DFT results

Formula & Space group & Case & Functional & Result \\
\hline
TaMn2B4 (010) surface & Immm, No. 71 & 4.7 Å film & DFT (PBEsol) & work function 5.02 eV \\
Hf5Te4 & I4/m, No. 87 & Hf-site Na (Na_Hf) (12-fold site), 1 in 15 & hybrid DFT (HSE06) & substitution energy 1.62 eV \\
ZrTaIr2 (110) surface & P4/mmm, No. 123 & 4.2 Å film & HSE12s & computed band gap 0.00 eV \\
La2Ni3IrGe4 & P4mm, No. 99 & neutral antisite Ir on the Ni sublattice (Ir_Ni) (5-fold site), 30-atom cell, from the pure elements & r2SCAN+rVV10 & formation energy -0.27 eV \\